DFT results

Within OFR2, a neutral Hf-on-Zr antisite in HfZrCTe [P-3m1] (32-atom cell) is found to have a density of states within about 0.4 eV of the Fermi energy of 0.263 states/eV per atom.
Within HSE12s, Ta7Mo [Pmmm] is found to have a density of states within about 0.4 eV of the Fermi energy of 0.964 states/eV per atom.